Computed values

With r2SCAN+rVV10, we obtain for the band of the O-H stretch of hydrogen-bonded OH bonded to Si (the higher in wavenumber of 2 such; 2 modes per cell) on amorphous SiO2 slab bearing 4.1 OH per square nanometer of surface (cell area 1.5 nm²) (remark: such values missed their lab check in r2SCAN+rVV10; one small patch, and a learned potential made the glass; rough for a hydrogen-bonded group) an anharmonic wavenumber (Morse estimate) of 3394 cm-1.

With LAK on r2SCAN geometries, we obtain for an In atom (neighbours O at 2.04, 2.09 and 2.30 Å; nearest metal Zn at 3.12 Å; 2.88 Å from the defect) with the most spin in its sphere at an O vacancy holding one H (charge 0; as H on metal; the missing O was bonded to 1 In, 1 Ga and 2 Zn; nearest metals Ga at 1.9 Å, Zn at 2.4 Å, Zn at 2.5 Å, In at 2.9 Å and Ga at 3.4 Å) in a-InGaZnO4 (cooling rate 270 K/ps) (remark: not checked against measurements; a learned potential made the glass; the isotropic part lacks core polarization; this form is never the stable one in HSE06) an isotropic ¹¹⁵In hyperfine coupling of 6626 MHz, a principal ¹¹⁵In hyperfine value (smallest in size) of 6513 MHz, a principal ¹¹⁵In hyperfine value (middle in size) of 6516 MHz and a principal ¹¹⁵In hyperfine value (largest in size) of 6849 MHz.

With one-shot HSE06 on r2SCAN+rVV10 orbitals and geometries, we obtain for a Pca2_1 HfO2 (110) slab in vacuum (8 cation layers) (polar c direction, relaxed lateral lattice parameters, as-cut area basis, both faces bare) (remark: this method missed its lab check; the k-mesh can miss a band edge) an ionisation energy (from the bulk band edge, mean of both faces) of 7.07 eV.

Calculations on the reaction AsCl3(g) → AsCl2* + Cl* (dissociative adsorption) at two bonded surface atoms (bare Si and bare Si) on otherwise H-terminated Si(110) (1.25 nm² surface cell) with HSE06-D3(BJ)//r2SCAN+rVV10 (remark: not checked against measurements) yield an adsorption energy before reaction (negative if bound) of -0.72 eV and a reaction energy (from the separated reactants to the product) of -3.34 eV.

Calculations on TiF(OH)3(g) dissociating to TiF(OH)2(g) and OH(g) with CCSD(T)//ωB97X-D3(BJ) (remark: not checked against measurements) yield a bond dissociation energy at 0 K of 4.59 eV.

Calculations on an isolated neutral Si–I atom pair (lowest state found, head-on (180° c.m. scattering), c.m. energies) with scalar-relativistic LDA (remark: not checked against measurements) yield a distance of closest approach (at 1 eV) of 1.824 Å, a distance of closest approach (at 3 eV) of 1.754 Å, a distance of closest approach (at 10 eV) of 1.600 Å, a distance of closest approach (at 30 eV) of 1.378 Å, a distance of closest approach (at 100 eV) of 1.068 Å and a distance of closest approach (at 300 eV) of 0.804 Å.

With rev-vdW-DF2, we obtain for breakdown of Al(CH3)2 already adsorbed on molybdenum (321) into Al(CH3)* and CH3* (remark: this method missed its lab check) an activation barrier from the adsorbed reactant of 0.05 eV.

Calculations on an O atom (of a hydroxyl; neighbours Ga at 1.84 Å (which has 4 O), Zn at 1.93 Å (4 O); H at 1.039 Å; 1.04 Å from the defect) at interstitial H (charge -1; as a hydroxyl; nearest metals Ga at 2.2 Å, Zn at 2.2 Å, Ga at 2.5 Å, Zn at 2.6 Å and In at 3.1 Å) in amorphous In-Ga-Zn-O (In:Ga:Zn = 4:2:3) with LAK ΔSCF on r2SCAN geometries (remark: a learned potential made the glass; metals trap two of the electrons, and in HSE06 such forms are almost never as stable as charge +1; includes a lasting rearrangement of the glass; without the cell's charged background, about 0.2 eV higher per unit of positive charge) yield a core-level O 1s binding-energy shift (relative to its element's mean in the defect-free film) of 0.62 eV.